DFT (LDA) predicts that perovskite BaTiO$_{3}$ with 4 Ba replaced by La and 4 Ti by Ga in a supercell of 8 formula units (one SQS cell, fully relaxed to zero stress, Cc symmetry, pseudocubic axes with a ≤ b ≤ c, single domain at 0 K, constant strain) (remark: the same calculation in r2SCAN+rVV10 missed its lab check) has an effective k value along b over ±1 MV/cm of 60.4, a polarisation response to a 1 MV/cm field along b, in the less polarisable sense of 5.15 μC/cm2, a charged energy density for a b-axis field of 1 MV/cm with the dielectrically stiffer polarity of 2.51 J/cm³, a change in polarization on applying 1 MV/cm along the softer of the ±b directions of 5.37 μC/cm2 and a dielectric energy density at 1 MV/cm applied in the more easily polarised sense of the b axis of 2.64 J/cm³. DFT-PBEsol predicts that RP-structured Sr$_{4}$Hf$_{3}$O$_{10}$ (single-domain P21/c phase at 0 K, (001) thin film with 0% in-plane biaxial strain, axes as in the undistorted RP cell, a ≤ b, strain held fixed) (remark: not checked against measurements; the Ruddlesden-Popper cell can't hold tilts that may lower it) has a ΔD/(ε$_{0}$ ΔE) normal to the film between E = ±1 MV/cm of 20.2, an induced out-of-plane polarisation at a field of 1 MV/cm of 1.70 μC/cm2 and an out-of-plane energy storage density at 1 MV/cm of 0.85 J/cm³. DFT-PBEsol gives rock-salt BaO with 4 Ca for Ba in 16 formula units (one quasi-random cell, stress-free, space group P1, pseudocubic axes a ≤ b ≤ c, single domain at 0 K and fixed strain) (remark: not checked against measurements; the cell is polar, so this may be a frozen ferroelectric's response) an ε$_{r}$ along a between E = −1 and +1 MV/cm of 52.8, an induced polarization along the a axis at 1 MV/cm for the stiffer field polarity of 4.22 μC/cm2, an energy-storage density W at E = 1 MV/cm (E ∥ a, stiffer sense) of 1.98 J/cm³, an a-axis polarisation induced by a field of 1 MV/cm in the more polarisable sense of 4.95 μC/cm2 and an energy-storage density W at E = 1 MV/cm (E ∥ a, softer sense) of 2.48 J/cm³. DFT-PBEsol gives perovskite BaZrO3 with 2 Y for Ba and 1 Ba vacancy in 8 formula units (lowest arrangement found, stress-free, space group Pmm2, pseudocubic axes a ≤ b ≤ c, single domain at 0 K and fixed strain) (remark: not checked against measurements; the cell is polar, so this may be a frozen ferroelectric's response) a dielectric constant along c between fields of ±1 MV/cm of 35.1, a ΔP$_{c}$ at 1 MV/cm of 3.02 μC/cm2 and a stored energy density U under an electric field of 1 MV/cm along c of 1.51 J/cm³. DFT-PBEsol gives anatase TiO2 with 1 Pb for Ti and 2 Ta for Ti in 16 formula units (lowest arrangement found, stress-free, space group P1, the ideal anatase cell's axes a ≤ b, single domain at 0 K and fixed strain) (remark: the same calculation in r2SCAN+rVV10 missed its lab check; the cell is polar, so this may be a frozen ferroelectric's response) an effective k value along b over ±1 MV/cm of 50.7, a polarisation response to a 1 MV/cm field along b, in the less polarisable sense of 4.38 μC/cm2, a charged energy density for a b-axis field of 1 MV/cm with the dielectrically stiffer polarity of 2.16 J/cm³, a change in polarization on applying 1 MV/cm along the softer of the ±b directions of 4.42 μC/cm2 and a dielectric energy density at 1 MV/cm applied in the more easily polarised sense of the b axis of 2.19 J/cm³. DFT (LDA) predicts that perovskite SrZrO3 with 1 Al for Zr and 1 interstitial H in 8 formula units (lowest arrangement found, stress-free, space group P1, pseudocubic axes a ≤ b ≤ c, single domain at 0 K and fixed strain) (remark: not checked against measurements; the cell is polar, so this may be a frozen ferroelectric's response) has a dielectric constant along c between fields of ±1 MV/cm of 39.8, an electric polarisation induced by a 1 MV/cm field in the less polarisable sense of the c axis of 3.43 μC/cm2, an electrostatic energy density stored under a c-axis field of 1 MV/cm in the stiffer sense of 1.70 J/cm³, a polarization change ΔP from 0 to 1 MV/cm along the softer of the ±c directions of 3.44 μC/cm2 and a capacitive energy density at a c-axis field of 1 MV/cm (dielectrically softer polarity) of 1.70 J/cm³. DFT (LDA) gives anatase TiO2 with 1 Zn for Ti and 1 interstitial Zn in 16 formula units (lowest arrangement found, stress-free, space group Pmm2, the ideal anatase cell's axes a ≤ b, single domain at 0 K and fixed strain) (remark: the same calculation in r2SCAN+rVV10 missed its lab check; functionals give different space groups; the cell is polar, so this may be a frozen ferroelectric's response) an ε$_{r}$ along a between E = −1 and +1 MV/cm of 71.7, an a-axis polarisation induced by a field of 1 MV/cm of 6.26 μC/cm2 and an energy-storage density W at E = 1 MV/cm (E ∥ a) of 2.84 J/cm³. DFT (LDA) gives MgO:Cd (rock salt, 4 Cd_Mg in 16 f.u.) (one stress-free quasi-random supercell, space group: P1, pseudocubic axes: a ≤ b ≤ c, single domain, temperature: 0 K, strain: fixed) (remark: not checked against measurements; r2SCAN+rVV10 misses the rise in permittivity seen in real (Be,Mg)O films) a dielectric constant along c between fields of ±1 MV/cm of 14.6, a ΔP$_{c}$ at 1 MV/cm of 1.21 μC/cm2 and a stored energy density U under an electric field of 1 MV/cm along c of 0.60 J/cm³.